crystal & system & method & remark & result \\
\hline
interstitial C near the interface of SiO2 on 4H-SiC(1-100) & 5.1 Å into the amorphous SiO2 from interface 2, bonded to 1 O + 1 Si at charge +2, bonded to 1 O + 2 Si at charge -2 & HSE & one site in one model & M_tot (spin) for charge state +1 1 Bohr magnetons; length of the shortest bond formed by the C atom, with O, charge state +1 1.209 angstrom; IAO charge of the C atom, charge state +1 0.13 e; largest local magnetic moment by Hirshfeld analysis, on C, charge state +1 0.63 Bohr magnetons \\
interstitial H near the interface of pseudomorphic Si on Si0.75Ge0.25(001) & 4.1 Å into the Si from interface 1, bonded to 2 Si at charge +1, bonded to 1 Si at charge -1 & HSE & one site in one model & M_tot (spin) for charge state -1 0.00 Bohr magnetons; length of the shortest bond formed by the H atom, with Si, charge state -1 1.702 angstrom; IAO charge of the H atom, charge state -1 -0.24 e \\